First-principles data

Compound  Symmetry  System  Functional  ΔE_f without atomic relaxation [eV]  net moment change [Bohr magnetons]
monoclinic Sr3Al2Ge4  C2/m  neutral vacant germanium site (Va(Ge)), Ge-rich chemical potentials, position 4i, (x, y, z) = (0.29, 0, 0.94)  DFT (r2SCAN)  1.88  0.0
monoclinic MnSb2S4  C2/m  neutral Sb vacancy, site 4i at 0.35 0 0.13, Sb-rich  r²SCAN+rVV10  2.69  1
A15 V3Ir  Pm-3n  neutral Ir vacancy, Ir-rich  DFT (r2SCAN)  5.81  0.0
monoclinic In(TeO3)F  P21/c  neutral vacant fluorine site (Va(F)), fluorine-rich environment  r²SCAN+rVV10  5.14  1
stannite-type Cu2ZnSnS4  -  neutral vacant sulfur site (Va(S)), sulfur-rich environment  DFT (r2SCAN)  3.08  0.0
tetragonal Bi2O2Se  I4/mmm  neutral vacant selenium site (Va(Se)), selenium-rich environment  DFT (r2SCAN)  2.27  0.0
Al2SiO5  Pnnm  neutral Al vacancy, site 4e at 0 0 0.24, Al-rich  DFT (r2SCAN)  14.69  1
hexagonal TiPdGe  P-62m  neutral vacant titanium site (Va(Ti)), titanium-rich environment  DFT (r2SCAN)  2.72  0.0